vdW-DF-cx gives the (112̄0) surface of Ba₆IrPt [R3̄, #148] (11.4 Å film) a WF of 2.36 eV.

SCAN+rVV10 gives a neutral Ta-on-Co antisite in Ta4CoP [I422] (24-atom cell) a DOS within ~0.4 eV of E_F of 0.649 states/eV per atom.

DFT-HSE06 gives Nb substituting for Ta in TaSiC2 [P-4m2] (1 in 8) (remark: doubtful: it includes the strain energy of another functional's geometry) a substitutional energy of 0.19 eV.

DFT-PBEsol predicts that the (100) surface of CsMgBi [P4/nmm, #129] (10.0 Å film) has a specific surface energy of 0.36 J/m2.

DFT-r2SCAN gives Fe3Pt4PdNi4 [Pm] an a-axis length of 5.254 angstrom, a lattice constant b of 3.800 angstrom and a unit-cell parameter c of 8.205 angstrom.

DFT-PBEsol predicts that KNa2H3Cl6 [C2/m] has a ΔH_mix relative to KHCl₂ (R3̄m) and NaHCl₂ (R3̄m) of 3.112 meV/atom.

DFT-r2SCAN predicts that the (100) surface of Hf₂In₅ [P4/mbm, #127] (5.1 Å film) has an average nearest-neighbor distance ⟨d_NN⟩ of 3.036 angstrom, a geometric slab thickness excluding atomic radii of 5.394 angstrom and a minimum atomic pair distance r_min of 3.006 angstrom.

r2SCAN+rVV10 predicts that the (100) surface of ScNi₂Ge₂ [I4/mmm, #139] (5.8 Å film) has a DOS within ~0.2 eV of E_F of 0.661 states/eV per atom.

mBEEF predicts that a tungsten-on-scandium substitution in ScVFe₄ [F4̄3m, #216] (1 in 4) (remark: doubtful) has a DOS within ~0.4 eV of E_F of 0.891 states/eV per atom, a spin polarisation near the Fermi level of -30.88 %, a total spin moment per cell of 24.75 Bohr magnetons and a maximum local spin moment of 2.473 Bohr magnetons.

DFT-r2SCAN gives the (010) surface of Sc4ZrN5 [Immm] (6.7 Å film) a DOS within ~0.2 eV of E_F of 0.172 states/eV per atom.

DFT-PBEsol predicts that a neutral tellurium-site vacancy (next to 4 Cd and 2 Mg) in MgCdTe₂ [C2/m, #12] (48-atom cell, from the pure elements) has a ΔE_f of 0.94 eV.

DFT (LDA) predicts that NbCoNi₃Ag [R3m, #160] has a B_0 of 247 GPa.

DFT (LDA) predicts that a gold-on-zinc substitution in Cd₂ZnS₂Se [Cm, #8] (1 in 5) has a calculated width of the largest electronic gap close to E_F of 0.609 eV and a calculated energy separation between the highest filled and lowest empty states of 0.000 eV.

DFT-HSE06 predicts that the (101̄0) surface of Y₆MnAs₂ [P6̄2m, #189] (20.2 Å film) has a total magnetic moment per atom of 0.11 μ_B/atom.

optB88-vdW predicts that the (010) surface of Au₂ZnAl₂ [Pmmn, #59] (10.8 Å film) has a WF of 4.87 eV.

TM predicts that Nb₂Cr₃Co [R3̄m, #166] has a DOS within ~0.4 eV of E_F of 1.338 states/eV per atom.

r2SCAN+SOC gives TiNb₂Ge₆ [C222, #21] a DOS within ~0.4 eV of E_F of 0.305 states/eV per atom.

HSE03 gives GaAl₄P₂Sb₃ [Cm, #8] a calculated band gap E_g of 1.27 eV.

DFT-HSE06 gives an indium-on-tin substitution (site 3 of 3) in Sn₄S₄Se₃Te [Cm, #8] (1 in 8) a calculated width of the largest electronic gap close to E_F of 0.621 eV and a calculated energy separation between the highest filled and lowest empty states of 0.000 eV.

optB88-vdW predicts that Ca₂RuCoSn₄ [Pm, #6] has a DOS within ~0.4 eV of E_F of 0.595 states/eV per atom.

DFT-PBEsol predicts that a nickel-on-zinc substitution in PdAgZnIn [F4̄3m, #216] (1 in 8) has a DOS within ~0.4 eV of E_F of 0.311 states/eV per atom.

DFT (LDA) predicts that the (101̄0) surface of WNi₂ [P6/mmm, #191] (7.0 Å film) (remark: doubtful: it includes the strain energy of another functional's geometry) has a specific surface energy of 3.28 J/m2.

optPBE-vdW predicts that a phosphorus-on-sulfur substitution (site 2 of 6) in Cd₃Zn₅S₆Te₂ [P3m1, #156] (1 in 18) (remark: doubtful) has a total spin moment per cell of 0.213 Bohr magnetons and a maximum local spin moment of 0.032 Bohr magnetons.

LDA (VWN) gives TaNb₂Ge₂ [P4/mbm, #127] a DOS within ~0.4 eV of E_F of 0.561 states/eV per atom.